Ta2SnTe4 (space group Imm2, No. 44) was studied in MS2 (remark: doubtful: it includes the strain energy of another functional's geometry), where its formation energy from the elements equals -0.26 eV/atom.